Computed values

BaAg2SnS2Se2 (C2), I substituting for Se, 1 in 8; HSE06; calculated widest gap near the Fermi level 0.661 eV; calculated gap between filled and empty levels 0.000 eV
SnHgS$_2$ (P3m1, No. 156), arsenic-for-sulfur substitution (As$_\text{S}$) (site 1 of 2), 1 out of 18; r²SCAN; substitution energy 1.6 eV
Ca2RhPt3 (R-3m), neutral O interstitial, 24-atom cell; SOGGA; density of states within about 0.4 eV of the Fermi level 0.533 states/eV per atom
V$_3$Cr$_4$ (R3m, No. 160), (11-20) surface, t$_{film}$ = 8.1 Å; HSE06; calculated band gap 0.0 eV
Hf$_2$IrAl$_3$ (P6$_3$/mmc, No. 194), (10-10) surface, t$_{film}$ = 4.5 Å; PET-OMat-S (machine-learned potential); surface energy 1.6 J/m²
RhPtPd$_4$, slab cut parallel to the (001) plane, film thickness ~13 Å, plane indexed on the ordered lattice, Ag replacing the outermost Pd atoms; HSE06; calculated band gap 0.0 eV
Mg$_3$Al$_2$SiO$_8$ (Cm, No. 8); HSE06; volume 10 Å³ per atom
Rb2NaCrF6 (Fm-3m); LDA; largest spin moment on one atom 2.955 μB
Sc4BBi2 (I4/mmm), (001) surface, 22.4 Å film; HSE06; density of states within about 0.2 eV of the Fermi level 0.642 states/eV per atom
Ba$_3$Ag$_4$Sn$_2$ (C2/m, No. 12), (110) surface, t$_{film}$ = 8.9 Å; PBEsol; calculated band gap 0.0 eV
ordered HfGa$_{0.5}$Al$_{1.5}$ (R-3m, No. 166), zirconium-for-hafnium substitution (Zr$_\text{Hf}$), 1 out of 8; PBEsol; substitution energy -0.3 eV
IrPt$_4$Pd$_3$ (I4/mmm, No. 139); r²SCAN; density of states within about 0.2 eV of the Fermi level 1.458 states/eV per atom
Mg$_2$Y$_6$C (C2/m, No. 12); HSE06; calculated band gap 0.0 eV
PtPd$_9$Au$_2$ (P4/mmm, No. 123), neutral palladium vacancy (V$_\text{Pd}$) (site 1 of 4), simulation box of 24 atoms; PBEsol; density of states within about 0.4 eV of the Fermi level 1.396 states/eV per atom
Sr$_4$TiRuO$_8$ (Cmmm, No. 65); PBEsol; volume 13 Å³ per atom
Ru$_3$CuAl$_6$ (Amm2, No. 38), neutral aluminum vacancy (V$_\text{Al}$) (site 2 of 6), simulation box of 30 atoms; HSEsol; density of states within about 0.4 eV of the Fermi level 0.272 states/eV per atom